DFT results

We ran DFT-HSE06 on Cl on Si's site in diamond cubic Si (Fd-3m) and found that its (+/0) charge transition level above the VBM is 0.80 eV and its (+/0) charge transition level below the CBM is 0.34 eV.
When an O atom (bonded to 2 In and 1 Ga; 2.97 Å from the defect) at an O vacancy holding one H (charge +1; as H on metal; the missing O was bonded to 2 In and 1 Ga; nearest metals In at 2.1 Å, In at 2.2 Å, Ga at 2.9 Å, Zn at 3.8 Å and Zn at 4.1 Å) in amorphous InGaZnO4 of low density (5.53 g/cm³) is calculated with DFT-r2SCAN (remark: not checked against measurements; a learned potential made the glass; without the cell's charged background, about 0.2 eV higher per unit of positive charge; with the core hole its sign may differ), the initial-state chemical shift of the O 1s binding energy from its mean in the defect-free film is 0.03 eV and the O 1s binding energy shift in the initial-state approximation, relative to the same atom without the defect is 0.07 eV.
When a defect pair of a magnesium atom occupying a silicon lattice site and a boron atom occupying a silicon lattice site in low quartz (SiO2) (charge -2, spin 1/2, about C1 symmetry, nucleus: O with 1 B at 1.46 Å and 1 Si at 1.59 Å, 2.31 Å from the atom with the most spin) is calculated with DD-PBE0 on HSE06 geometries, the isotropic ¹⁷O HFCC is -6.24 MHz, the anisotropic ¹⁷O hyperfine coupling constant b (A∥ = a + 2b) is -7.80 MHz, the nuclear quadrupole coupling constant of ¹⁷O is -6.08 MHz and the spin density integrated over the atom's Voronoi cell is 0.038 electrons.
When an N atom (in C2H6N; bonded to 2 C, and to Hf of the surface) of the adsorbed product of the step HfCp(NMe2)3 → Hf(C5H5)(NMe2)2* + NMe2* on clean monoclinic HfO2(-111) surface (adsorbate coverage of 0.76 per nm²) is calculated with HSE06 ΔSCF on r2SCAN+rVV10 geometries (remark: not checked against measurements; the product may have lower forms), the shift in N 1s core-electron binding energy (CEBE) from N coordinated to 2 C and one Hf in an isolated HfCp(NMe2)3 molecule is -0.85 eV.
When the Σ3 (112)[1-10] symmetric tilt CSL boundary in CsCl-type RuAl with Al substituted by Ti (segregation site: most open Al, boundary area per solute atom = 0.87 nm²) is calculated with DFT-r2SCAN (remark: not checked against measurements; the host has moments that may be an artifact), the energy change on moving the solute from a substitutional site in bulk RuAl to the segregation site is -0.10 eV.
We ran rev-vdW-DF2 on the dissociation of adsorbed CH3CO into adsorbed CH3C and O on Ru(10-15) and found that its TS C···O distance (bond cleavage) is 1.77 Å, its magnitude of the imaginary frequency at the transition state in the rigid-slab approximation is 445 cm^-1, its net Bader charge of the adsorbate at the transition state is -0.93 e and its ZPE correction to the forward barrier is -0.05 eV.
When the conversion of molecularly adsorbed N2 to 2 surface-bound N atoms on Si-terminated MoSi2(112) (tetragonal phase, preadsorbed N areal density 9.7 nm⁻²) (surface cell area 1.24 nm²) is calculated with r2SCAN+rVV10//rev-vdW-DF2 (remark: the same calculation in rev-vdW-DF2 missed its lab check on clean surfaces' barriers; the surface itself rearranges; the layer has a lower arrangement that the search missed; may include a further rebuilding of the surface), the energy barrier for the surface reaction from the adsorbed initial state is 0.63 eV.
We ran harmonic transition-state theory on rev-vdW-DF2 on the reaction CH2NCH2* → CH2N* + CH2* on Si-terminated tetragonal WSi2(112) (remark: this method missed its lab check on barriers; the surface itself rearranges) and found that its log10 of the forward rate coefficient in s⁻¹ at 200 °C is -5.6, its log10 of the forward rate coefficient in s⁻¹ at 300 °C is -2.3, its log10 of the forward rate coefficient in s⁻¹ at 400 °C is 0.1 and its 300 °C reverse rate constant per site at unit coverages, log10(k/s⁻¹) is -2.9.
We ran DFT-HSE06 on an aluminum-site vacancy in theta-Al2O3 (charge state +1, S = 1, Al site with 4 O neighbors at 1.77 Å on average, approximate C1 symmetry) (remark: the state is in doubt) and found that its integrated spin density summed over all Al sites is -0.01 electrons and its integrated spin density summed over all O sites is 2.01 electrons.
We ran DFT-r2SCAN on the lithium interstitial in TaC (Fm-3m) and found that its net Bader charge of lithium is 0.75 e, its atomic magnetic moment of lithium is 0.0 μB, its Ω_rel is 8.4 Å3, its d_min(Li-C) is 1.91 Å and its d_min(Li-Ta) is 2.19 Å.
We ran rev-vdW-DF2 on N in place of one Ni atom 1.4 Å below the Al-terminated NiAl(100) surface (N relaxes off the site) (remark: this method missed its lab check on pure metals) and found that its energy of the impurity at this site relative to the same kind of site 4.3 Å deep (negative means more stable here) is -2.23 eV.
When the reaction CHO2* → H* + CO2 at a full inhibitor layer of HCOOH (bound by HCOOH → CHO2* + ½ H2; 7.2 per nm²) on clean (110) facet of Mo (1.54 nm² supercell) is calculated with transition-state theory on optB88-vdW//r2SCAN+rVV10 (remark: r2SCAN+rVV10 missed its lab check on layers' densities and losses), the Arrhenius desorption energy E_des of the gaseous product, T = 250 °C is 1.01 eV and the log10 k in s⁻¹ for the product desorption step at 250 °C is 7.3.